Computed values

At the ωB97M-V/SMD//B3LYP-D4 level, the aqueous cleavage of the Ge-Ge bond of GeH2-Ge on an edge of a ten-atom cage cut from germanium and capped with H, as on a (100) face (a cluster model of germanium) by water (direct pathway with no adduct intermediate, in pure water, 3 extra water molecules treated explicitly) (remark: this method missed its lab check; in ωB97M-V/SMD it lies below a neighboring minimum, so is no barrier from that side) shows a ΔG(separated reactants → TS2) at 25 °C (H transfer) of 146.4 kJ/mol.
According to ωB97M-V/SMD//B3LYP-D4, the first intermediate in the aqueous cleavage of the Si-O bond of Si(OSiH3)2F-OSiH3 (a cluster model of SiO2) by NH2OH (by its O) (3 further explicit waters, etchant at 1 mol/L, associative path; at this point: adduct) has a Wiberg bond index of the Si–O bond to the leaving group of 0.69, a charge of the central Si in Knizia's intrinsic atomic orbital scheme of 1.89 e and a charge of the departing O atom in the intrinsic atomic orbital basis of -1.02 e.
According to transition-state theory with Eckart tunneling on PBE0-D3(BJ)//ωB97X-D3(BJ), the gas-phase oxidative addition of H₂O to Ru(CH₂CHCH₂)₂ to form RuH(CH₂CHCH₂)₂(OH) (remark: the same calculation in ωB97M-V missed its lab check on rates; may be far slower at low pressure) has a decadic logarithm of the reaction rate constant in cm³ per molecule per second at 100 °C in the high-pressure limit of -18.5, a decadic logarithm of the reaction rate constant in cm³ per molecule per second at 200 °C in the high-pressure limit of -17.6, a decadic logarithm of the reaction rate constant in cm³ per molecule per second at 300 °C in the high-pressure limit of -16.9 and a decadic logarithm of the reaction rate constant in cm³ per molecule per second at 400 °C in the high-pressure limit of -16.3.
At the r2SCAN on HSE06 geometries level, the (F_{O}–F_{O}) defect complex in HfSiO₄ in I4₁/amd, #141 (charge +1, spin 1/2, about C2 symmetry, nucleus: Hf with 8 O at 2.11 to 2.31 Å, 5.52 Å from the atom with the most spin, mean of 2 alike) (remark: this charge is never the stable one) shows a site spin magnetisation (Voronoi-cell integration) of 0.001 electrons.
At the LC-ωPBE level, a Ga dangling bond (backed by three N) near the interface of SiO2 on the polar faces of GaN (0.7 Å into the GaN from interface 1, the Ga face, (0001), of GaN against SiO2, total charge 0, reaction: among the atoms of Ga• + H2S, a step that breaks Ga-O, Ga-O and S-H and forms Ga-H and Ga-S) (remark: one path at one site in one model; not checked against measurements) shows an energy change of the reaction (products minus reactants) of -1.35 eV.
At the HSE06 hybrid DFT level, the (Hf_{In}–Li_{Zn}) defect complex in ZnGaInO₄ in P2/m, #10 (Ga and Zn ordered in rows, charge +1, spin 1/2, on the In site with 6 O at a mean 2.19 Å, about C1 symmetry, nucleus: In with 6 O at 2.16 to 2.23 Å, 4.63 Å from the atom with the most spin) (remark: the isotropic part lacks core polarization) shows a ¹¹⁵In isotropic hyperfine constant of -12.7 MHz and a ¹¹⁵In anisotropic HF coupling A_aniso (A∥ = A_iso + 2A_aniso) of 0.47 MHz.
At the ωB97M-V/SMD//B3LYP-D4 with no outer waters level, [Ru(C₃H₂O₄)₃]3- (solvent: water) (octahedral, doublet, ligand bound by 6 carboxyl O; ligand, in any protonation state: malonate) shows an energy of the highest occupied molecular orbital of -8.425 eV, a lowest virtual orbital energy εL (possibly a diffuse state) of -0.323 eV, a solvation energy from a continuum solvent model of -1381.9 kJ/mol and a total dipole moment (COM origin) of 4.97 D.
At the HSE06 hybrid DFT level, the (Ag_{Zn}–Ga_{Zn}) defect complex in wurtzite ZnO in P6₃mc, #186 (charge +1, spin 1/2, about C1 symmetry, nucleus: Ga with 4 O at 1.83 to 1.87 Å, part of the defect, 3.53 Å from the atom with the most spin) shows an e²qQ/h for ⁶⁹Ga of -11.5 MHz, a ηQ of 0.37 and a site spin magnetisation (Voronoi-cell integration) of 0.000 electrons.
At the r2SCAN on r2SCAN+rVV10 geometries level, intact adsorbed WOCl4 on bare TiN(100) (coverage 0.86 per nm²) shows a work function after adsorption of 4.80 eV.
At the HSE06 hybrid DFT level, Ru on Zr's site in monoclinic ZrO2 in P21/c (charge -3, spin 1/2, about C1 symmetry, nucleus: Zr with 7 O at 2.12 to 2.30 Å and 1 Ru at 2.68 Å, 2.68 Å from the atom with the most spin) (remark: hardly checked against measurements for such a metal; this charge is never the stable one; the isotropic part is numerically unsure by about 3 MHz; the isotropic part lacks core polarization) shows a smallest-magnitude principal value of the ⁹¹Zr hyperfine tensor of -0.09 MHz, a ⁹¹Zr hyperfine interaction tensor eigenvalue of second-largest magnitude of -0.71 MHz and a ⁹¹Zr hyperfine interaction tensor eigenvalue of greatest magnitude of 3.21 MHz.
According to r2SCAN+rVV10 with HSE06 band edges, Rh_{Mo} in 2H-MoSe₂ (remark: such peaks were too low in GaN) has an emission maximum assuming radiative electron capture by a center of charge +1 of 0.81 eV.
According to r2SCAN meta-GGA, Ta in Im-3m, #229 (tensile loading in the [110] direction, uniaxial stress state) (remark: past the first instability in r2SCAN) has a volume change at 7.5% tensile strain of 2.4 %.
At the LAK on r2SCAN geometries level, an O atom (bonded to 3 Ga; 3.73 Å from the defect) at an O vacancy (charge +2; the missing O was bonded to 4 Ga; nearest metals Ga at 2.2 Å, Ga at 2.3 Å, Ga at 3.1 Å, Ga at 3.1 Å and Ga at 3.1 Å) in amorphous In-Ga oxide (In:Ga = 1:5) (remark: such values missed their lab check; a learned potential made the glass; includes a lasting rearrangement of the glass) shows a C_Q(¹⁷O) of 4.39 MHz.
At the B3LYP-D4/C-PCM level, TS1 of aqueous Si-N scission by NH₂O⁻ (silicon nitride modeled as the cluster Si(NHSiH₃)₃-NH₂) (3 further explicit waters, etchant at 1 mol/L, associative path; at this point: Si-O forms and H transfer) shows a d(Si–N) for the bond to the leaving group of 1.737 Å, an imaginary frequency magnitude of 229 1/cm, a length of the forming Si–O bond of 2.365 Å and an angle between the forming bond and the leaving-group bond of 78 deg.
According to r2SCAN meta-GGA, the (Be_{B}–C_{N}) defect complex in BN in F-43m, #216 (charge -1, C3v symmetry, atom: the defect's Be, with 3 N and 1 C as neighbours) has an Einstein frequency along the stiffest axis (all other atoms fixed) of 846 1/cm, an Einstein-oscillator wavenumber ν̃_E for one atom vibrating along its second-stiffest axis in an otherwise rigid lattice of 837 1/cm and a ν̃_E (softest axis, all other atoms fixed) of 698 1/cm.
According to r2SCAN meta-GGA, an additional potassium atom in the amorphous TaC matrix (inserted into the largest voids, then relaxed, average over sites) (remark: this method missed its lab check; a learned potential made the glass; an estimate, as the glass settled further at some sites; the glass settled further at some sites; other atoms move most in some hops; single hops understate the barrier to diffusion) has an E_sol at the TS of the minimum-barrier hop (vs. bulk K) of 4.48 eV.
According to BEEF-vdW on rev-vdW-DF2 geometries, an ordered monolayer of the phosphonic acid C10H6F17O3P (R-PO(OH)2 → RPO3H* + ½ H2, R = 1H,1H,2H,2H-perfluorodecyl) on pristine NiAl(110) (coverage 2.89 molecules nm⁻², 1 per surface cell) (remark: this kind of calculation missed its lab check; such changes were mostly too negative) has a coating-induced work function change of -0.01 eV.
According to harmonic transition-state theory on RPBE//rev-vdW-DF2, the dissociation of adsorbed (CH₃)₃CNH₂ into adsorbed CH₃C(CH₂)(CH₃)NH₂ and H on Cl-precovered Mo(110) (8.0 Cl atoms per nm²) (1.12 nm² of surface per periodic cell) (remark: the barrier may be too high, as the path starts above the reactants' lowest state; may be too fast, as any rise to the separated fragments isn't counted) has a log10 of the reactive sticking coefficient at 300 °C, neglecting site blocking by the layer of -31.4.
At the HSE06 hybrid DFT level, an O vacancy defect near the interface of an amorphous Al₂O₃ film with a β-Ga₂O₃(-201) substrate (6.0 Å into the β-Ga₂O₃ layer from interface 1, site with 4 gallium neighbours) (remark: one site in one model) shows a total spin magnetisation in charge state 0 of 0.00 Bohr magnetons and a minimum Ga–Ga distance across the vacancy (q = 0) of 2.91 Å.
At the harmonic transition-state theory on optB88-vdW//rev-vdW-DF2 level, the surface reaction RuO₃(OH)_ads → RuO₄_ads + H_ads on RuAl(110), Al/Ru termination (remark: the same calculation in rev-vdW-DF2 missed its lab check on barriers) shows a log10 of the rate constant of the forward reaction in s⁻¹ at 200 °C of 5.3, a log10 of the rate constant of the forward reaction in s⁻¹ at 300 °C of 6.6, a log10 of the rate constant of the forward reaction in s⁻¹ at 400 °C of 7.6 and a log10 kb (s⁻¹ per site, unit coverages) at 300 °C of 0.2.
At the harmonic transition-state theory on r2SCAN+rVV10//rev-vdW-DF2 level, the reaction Co(tmeda)* → Co(CH3N(CH2)CH2CH2N(CH3)CH3)* + H* on Co/Si-terminated CoSi2(110) (tmeda: tetramethylethylenediamine) (remark: the same calculation in rev-vdW-DF2 missed its lab check on barriers) shows a log10 of the rate constant of the forward reaction in s⁻¹ at 200 °C of 2.9, a log10 of the rate constant of the forward reaction in s⁻¹ at 300 °C of 4.9, a log10 of the rate constant of the forward reaction in s⁻¹ at 400 °C of 6.3 and a log10 kb (s⁻¹ per site, unit coverages) at 300 °C of 2.2.
According to r2SCAN+rVV10, the reaction O-H* + ZnEt2 → O-ZnEt* + C2H6 (first ligand exchange) on SiO₂(101) (α-cristobalite) with 2.4 trimethylsiloxy groups and 2.4 OH per nm² (calculated in a cell of 1.63 square nanometers) has a saddle-point distance R(H···C) of the bond formed in the reaction of 1.42 Å, a saddle-point distance R(Zn···O) of the bond formed in the reaction of 2.13 Å, a TS bond length of the scissile O-H bond of 1.25 Å, a TS bond length of the scissile Zn-C bond of 2.10 Å and a lower bound on the magnitude of the unstable-mode frequency at the transition state of 1233 1/cm.
According to PW6B95-D3(BJ)//ωB97X-D3(BJ), the gas-phase abstraction by CH₃ from Ni(dmap)2, giving Ni(CH₃N(CH₂)CH₂CH(CH₃)O)(dmap) and CH₄ (dmap: 1-dimethylamino-2-propoxide) (remark: the same calculation in ωB97M-V missed its lab check on activation energies; spin-contaminated) has an enthalpic barrier at 298 K from infinitely separated reactants along the doublet reaction path of 35.8 kJ/mol.
According to HSE06 hybrid DFT, Ag_{Pb} in orthorhombic perovskite ZrPbO₃ in Pbam, #55 (Wyckoff position 4h, coordinated by 8 O at 2.73 Å on average) (remark: less sure for a partly filled d or f shell; a charge may not be stable; the host's gap is unsure) has an E_CBM - E(1−/3−) of 0.25 eV.